Simulation summary

Ti single atom on defective free-standing 1H-WSe2 monolayer with a four-atom vacancy (1 W + 3 neighbouring Se) cut from the upper side
functional: RPBE on r²SCAN+rVV10 geometries
remark: not checked against measurements; assumes that the spin changes freely; leaving the opening costs more
energy barrier for penetration through the sheet from above, measured from the landing site: 0.02 eV
penetration barrier from below, relative to the landing site: 0.00 eV

one K atom on free-standing monolayer 1T-PtSe2 with one Pt vacancy
functional: RPBE on r²SCAN+rVV10 geometries
remark: not checked against measurements; the highest hop lies on one face, not in the crossing
energy barrier for penetration through the sheet from above, measured from the landing site: 1.30 eV
penetration barrier from below, relative to the landing site: 1.43 eV

one Ru atom on a free-standing 1H-MoSe2 sheet with an O impurity on one Se site of the upper surface
functional: rev-vdW-DF2 on r²SCAN+rVV10 geometries
remark: not checked against measurements; a trap on the path costs more to leave; from below, a trap on the path costs more to leave; assumes that the spin changes freely
energy barrier for penetration through the sheet from above, measured from the landing site: 0.67 eV
penetration barrier from below, relative to the landing site: 0.86 eV

one Fe atom on a perfect, vacancy-free 1T-HfS2 ML sheet (freestanding)
functional: rev-vdW-DF2 on r²SCAN+rVV10 geometries
remark: not checked against measurements; may not be converged
penetration barrier through the sheet from the landing site: 2.92 eV

one Nb atom on substrate-free graphene with a hexagonal six-atom vacancy whose 6 undercoordinated edge atoms are exchanged for O
functional: r²SCAN+rVV10
remark: not checked against measurements; the atom falls into the opening, which then holds it; a hop in from further out wasn't calculated; leaving the opening costs more
penetration barrier through the sheet from the landing site: 0.00 eV

single lead adatom on suspended monolayer InSe without defects
functional: HSE06+rVV10 on r²SCAN+rVV10 geometries
remark: not checked against measurements
penetration barrier through the sheet from the landing site: 1.50 eV

Co adatom on free-standing graphene with a F-passivated six-atom pore (one ring missing), one F on each of the 6 rim atoms
functional: rev-vdW-DF2 on r²SCAN+rVV10 geometries
remark: not checked against measurements; a trap on the path costs more to leave
penetration barrier through the sheet from the landing site: 0.90 eV

one Au atom on a perfect, vacancy-free 1T-PtSe2 ML sheet (freestanding)
functional: r²SCAN+rVV10
remark: not checked against measurements
penetration barrier through the sheet from the landing site: 2.34 eV

one F atom on free-standing monolayer h-BN with a single B vacancy
functional: r²SCAN+rVV10
remark: r2SCAN+rVV10 missed the one such barrier measured; only between two bound sites, not for getting free; leaving the opening costs more
penetration barrier through the sheet from the landing site: 0.93 eV

one Sn atom on free-standing monolayer 1H-WSe2 with two Se vacancies, one in each face and as close as they can be
functional: r²SCAN+rVV10
remark: not checked against measurements
penetration barrier through the sheet from the landing site: 2.95 eV

single Nb atom on freestanding pristine monolayer TaS2 in the 1H phase
functional: r²SCAN+rVV10 on rev-vdW-DF2 geometries
remark: not checked against measurements; noisy, as this method makes the sheet falsely magnetic
penetration barrier through the sheet from the landing site: 3.23 eV

Cd adatom on free-standing graphene with a tetravacancy (one C and its three nearest neighbours removed)
functional: r²SCAN+rVV10
remark: not checked against measurements; the saddle is unconfirmed
penetration barrier through the sheet from the landing site: 1.22 eV

one Mg atom on free-standing graphene with a trivacancy
functional: HSE06+rVV10 on r²SCAN+rVV10 geometries
remark: not checked against measurements; leaving the opening costs more
penetration barrier through the sheet from the landing site: 0.38 eV

single Ni atom on suspended single-layer 1T-SnS2 with one V_S in the top face
functional: HSE06+rVV10 on r²SCAN+rVV10 geometries
remark: not checked against measurements
energy barrier for penetration through the sheet from above, measured from the landing site: 1.17 eV
penetration barrier from below, relative to the landing site: 1.53 eV
out-of-plane migration barrier through the layer, starting at the deepest site: 1.96 eV

one Na atom on a free-standing 1H-WSe2 sheet with an O impurity on one Se site of the upper surface
functional: HSE06+rVV10 on r²SCAN+rVV10 geometries
remark: not checked against measurements
energy barrier for penetration through the sheet from above, measured from the landing site: 5.66 eV
penetration barrier from below, relative to the landing site: 5.18 eV

Mn adatom on free-standing graphene with a tetravacancy (one C and its three nearest neighbours removed)
functional: r²SCAN+rVV10
remark: not checked against measurements; the atom falls into the opening, which then holds it; a hop in from further out wasn't calculated; leaving the opening costs more
penetration barrier through the sheet from the landing site: 0.00 eV

lone silver atom on a free-standing one-layer 1H-WS2 membrane with a top-side S vacancy dimer
functional: RPBE on r²SCAN+rVV10 geometries
remark: not checked against measurements
energy barrier for penetration through the sheet from above, measured from the landing site: 6.35 eV
penetration barrier from below, relative to the landing site: 5.20 eV

one Au atom on free-standing monolayer 1T-SnS2 with one S vacancy in the upper face
functional: r²SCAN+rVV10
remark: not checked against measurements
energy barrier for penetration through the sheet from above, measured from the landing site: 1.58 eV
penetration barrier from below, relative to the landing site: 1.24 eV

one Re atom on free-standing graphene with a trivacancy
functional: r²SCAN+rVV10
remark: not checked against measurements; leaving the opening costs more
penetration barrier through the sheet from the landing site: 0.25 eV

single magnesium adatom on suspended monolayer InSe without defects
functional: r²SCAN+rVV10
remark: not checked against measurements; may not be converged; a trap on the path costs more to leave
penetration barrier through the sheet from the landing site: 0.90 eV

lone rhodium atom on a free-standing one-layer 1H-MoSe2 membrane with a small pore of two neighbouring missing Se columns
functional: RPBE on r²SCAN+rVV10 geometries
remark: not checked against measurements; leaving the opening costs more
penetration barrier through the sheet from the landing site: 0.36 eV

one Ga atom on free-standing monolayer h-BN with a four-atom hole (one N and its three neighbours) whose 6 rim atoms are replaced by O
functional: HSE06+rVV10 on r²SCAN+rVV10 geometries
remark: not checked against measurements
penetration barrier through the sheet from the landing site: 0.38 eV

single Cu atom on suspended single-layer 1T-PtSe2 with one V_Se in the top face
functional: HSE06+rVV10 on r²SCAN+rVV10 geometries
remark: not checked against measurements; the highest hop lies on one face, not in the crossing
energy barrier for penetration through the sheet from above, measured from the landing site: 1.61 eV
penetration barrier from below, relative to the landing site: 0.95 eV

one Ga atom on free-standing graphene with a divacancy whose 4 rim atoms are each terminated by one H
functional: r²SCAN+rVV10
remark: not checked against measurements
penetration barrier through the sheet from the landing site: 1.97 eV

lone tungsten atom on a free-standing one-layer 1T-HfS2 membrane with two S vacancies, one in each face and as near each other as possible
functional: rev-vdW-DF2 on r²SCAN+rVV10 geometries
remark: not checked against measurements
penetration barrier through the sheet from the landing site: 1.39 eV

one Fe adatom on free-standing monolayer 1H-MoS2 with three vacant S columns around one ring
functional: RPBE on r²SCAN+rVV10 geometries
remark: not checked against measurements; assumes that the spin changes freely; leaving the opening costs more
penetration barrier through the sheet from the landing site: 1.36 eV

one Bi atom on free-standing monolayer h-BN with a single N vacancy
functional: r²SCAN+rVV10
remark: not checked against measurements
energy barrier for penetration through the sheet from above, measured from the landing site: 7.92 eV
penetration barrier from below, relative to the landing site: 7.92 eV

single Zn atom on free-standing graphene with a C monovacancy
functional: HSE06+rVV10 on r²SCAN+rVV10 geometries
remark: not checked against measurements
penetration barrier through the sheet from the landing site: 1.68 eV

single V atom on freestanding pristine monolayer WSe2 in the 1H phase
functional: r²SCAN+rVV10
remark: not checked against measurements; the top is a crossing of two electronic states; a trap on the path costs more to leave; assumes that the spin changes freely
penetration barrier through the sheet from the landing site: 1.41 eV

Mo adatom on free-standing single-layer hexagonal BN with a four-atom vacancy (one N plus its three nearest neighbours) and 6 O-substituted rim atoms
functional: HSE06+rVV10 on r²SCAN+rVV10 geometries
remark: not checked against measurements; the top is a crossing of two electronic states; assumes that the spin changes freely
penetration barrier through the sheet from the landing site: 0.96 eV

one Ca atom on a free-standing 1H-TaS2 sheet with an isolated Ta vacancy
functional: RPBE on rev-vdW-DF2 geometries
remark: not checked against measurements; a trap on the path costs more to leave; leaving the opening costs more
penetration barrier through the sheet from the landing site: 0.47 eV

single Co atom on suspended single-layer 1T-SnS2 with one V_S in the top face
functional: HSE06+rVV10 on r²SCAN+rVV10 geometries
remark: not checked against measurements; from below, a trap on the path costs more to leave
energy barrier for penetration through the sheet from above, measured from the landing site: 1.12 eV
penetration barrier from below, relative to the landing site: 1.86 eV